Calculated properties

At the PBEsol level, Mg2ZnO3 (P-3m1) (-1% uniaxial strain along [0001]) shows a lowest optical phonon frequency at Γ (imaginary shown as negative) of 145.6 cm⁻¹, an average electronic part of the relative permittivity of 3.710, a polarization-averaged long-wavelength refractive index of 1.926 and a double refraction (ne − no) of -0.026.
At the MACE-MPA-0 (machine-learned potential) level, ordered Na0.5Li0.5CuO2 (#2) shows a lowest optical phonon frequency at Γ (imaginary shown as negative) of 115.5 cm⁻¹.